Crystal & Symmetry & Case & Theory & net magnetic moment μ [μ_B/atom] \\
\hline
ordered FeSn$_{0.5}$Ge$_{0.5}$ & Fm$\bar{3}$m & lattice fixed to that of Fe$_{2}$AlGe & WC & 0.00 \\